Within GGA-PBEsol, rhombohedral NaBrCl₂ (No. 166) is found to have a ΔHf of -0.91 eV/atom.
Within CHGNet 0.3.0 (machine-learned potential), rhombohedral Cu₃Ir₄ (No. 146) (at 5 GPa) is found to have a lowest q = 0 optical phonon frequency ν_opt (minus sign if imaginary) of 32.93 cm^-1.
rhombohedral YSrB₂O₆ (No. 148) was studied in r2SCAN meta-GGA, where its ΔHf equals -2.93 eV/atom.
Within GFN1-xTB (tight binding), tetragonal CaCu₂Cl₄ (No. 111) is found to have a CBM effective mass of 0.46 m₀.
trigonal Zn₂Cd₄STe₅ (No. 156) was studied in Stillinger-Weber (force field), where its bulk modulus B0 equals 49 GPa.
orthorhombic BaSbO₂Cl (No. 63) was studied in GAM, where its mean electronic dielectric constant ε∞ equals 3.717 and its isotropically averaged refractive index n(λ → ∞) equals 1.928.
cubic antiperovskite SnSr₃O was studied in HSE06 hybrid DFT, where its atomic volume equals 27.4 Å³/atom.
Within r²SCAN+D3(BJ), trigonal HfSeS (No. 156) (3 + 3 superlattice) is found to have an atomic volume of 23.6 Å³/atom.
trigonal InGeO₃ (No. 162) was studied in PET-MAD-S 1.6+D3(BJ) (machine-learned potential), where its shear modulus (VRH average) equals 43.77 GPa, its aggregate Young's modulus Y (VRH) equals 115.8 GPa, its C11 equals 219.0 GPa, its C12 equals 87.63 GPa, its C13 equals 66.25 GPa and its C33 equals 136.6 GPa.
Within PET-OMat-S (machine-learned potential), monoclinic TiMoCN (No. 10) is found to have a ΔHf of -0.74 eV/atom.
Within DFT-LDA, orthorhombic Rh₂TiHfBa₂P₄ (No. 21) is found to have a density of states N(E) averaged over approximately EF ± 0.2 eV of 0.413 states/eV per atom.
hexagonal TiS (No. 187) (+1.5% shear strain between [1-100] and [0001]) was studied in MACE-MPA-0 (machine-learned potential), where its lowest q = 0 optical phonon frequency ν_opt (minus sign if imaginary) equals 276.9 cm^-1.
orthorhombic BeSr₂As₂ (No. 36) (on the lattice of Sr2BeP2) was studied in r2SCAN meta-GGA, where its density of states N(E) averaged over approximately EF ± 0.2 eV equals 0.064 states/eV per atom.
Within GGA-PBEsol, AgCu4Sn (F-43m) is found to have a density of states N(E) averaged over approximately EF ± 0.2 eV of 0.387 states/eV per atom.
Within r2SCAN meta-GGA, ScNi2Si2 (I4/mmm) is found to have a ΔHf of -0.81 eV/atom.
trigonal Al₂GaScN₄ (No. 156) (-1% uniaxial strain along [0001]) was studied in r2SCAN meta-GGA, where its cell length a equals 3.225 angstrom, its lattice parameter c equals 10.30 angstrom, its theoretical density equals 4.022 g/cm^3, its mean nearest-neighbour (NN) spacing equals 1.925 angstrom, its shortest Sc–neighbor distance in the first coordination shell equals 2.008 angstrom and its longest Sc bond length in the first coordination shell equals 2.149 angstrom.
tetragonal PbCs₂ClI₄Br (No. 107) was studied in BLYP, where its density of states N(E) averaged over approximately EF ± 0.4 eV equals 0.444 states/eV per atom.
Within HSE06 hybrid DFT, tetragonal InRbS₂ (No. 140) (on the lattice of KInS2) is found to have a theoretical band gap of 3.35 eV.
Within SevenNet-0 (machine-learned potential), orthorhombic CdCaBaSb₂ (No. 36) is found to have a bulk modulus B0 of 30 GPa.
La2RhNiB2N2 (P-4m2) was studied in r2SCAN meta-GGA, where its atomic volume equals 13.5 Å³/atom.
YMgAl (Imma) (on the lattice of CaMgAl) was studied in HSE06 hybrid DFT, where its density of states N(E) averaged over approximately EF ± 0.2 eV equals 0.624 states/eV per atom.
Within GGA-PBEsol, tetragonal PtRh₂LaB (No. 123) (on the lattice of YRh2PtB) (remark: without LO-TO splitting) is found to have a highest-frequency Γ mode without LO–TO splitting of 603 cm^-1.
Within r2SCAN meta-GGA, Co2NiCu3Sn6 (R-3) is found to have a ΔHf of 0.01 eV/atom.
Within r2SCAN meta-GGA, Mg3BiI3 (Pm) is found to have a ΔHf of -0.92 eV/atom.
orthorhombic AlAuV (No. 63) was studied in GGA-PBEsol, where its magnetic moment equals 0.45 Bohr magnetons per atom.
CaAuSi3 (I4mm) was studied in WC, where its ΔHf equals -0.40 eV/atom.
orthorhombic SnZnInLa (No. 47) was studied in r2SCAN meta-GGA, where its ΔHf equals -0.47 eV/atom.
orthorhombic WV (No. 38) was studied in DFT-LDA (remark: doubtful), where its density of states N(E) averaged over approximately EF ± 0.2 eV equals 0.930 states/eV per atom.
Within HSE06+D3(BJ), monoclinic Ga₅InSe₆ (No. 8) is found to have a ΔHf of -0.64 eV/atom.
Within mTASK, tetragonal Al₂InP₃ (No. 119) (at 2 GPa) is found to have a theoretical minimum direct band gap of 2.868 eV.
Within PET-OMat-S (machine-learned potential), NaMgLa2 (Pmm2) is found to have a bulk modulus B0 of 20 GPa.
Al2BiPTe4 (P2/m) was studied in PET-OMAD-S (machine-learned potential), where its atomic volume equals 25.9 Å³/atom.